First-principles data

[r2SCAN shifted to the HSE06 gap] LiMoS2 (P-1): direct absorption at 589 nm = 20 per μm, efficiency of an ideal solar cell 0.5 μm thick by direct absorption = 28.3 %